Calculated properties

Task: estimate the r²SCAN+rVV10 with HSE06 band edges result for the cubic SrTl(100)/zinc-blende ZnTe(100) interface (remark: this method failed a lab check: a barrier's change between two metals on one substrate).
Answer: electron barrier 0.72 eV and hole barrier 1.31 eV

Task: estimate the r²SCAN with HSE06 band edges result for the NiAl/α-Ga2O3(0001) metal-semiconductor junction (remark: this method failed its lab check).
Answer: electron barrier 0.03 eV and hole barrier 4.60 eV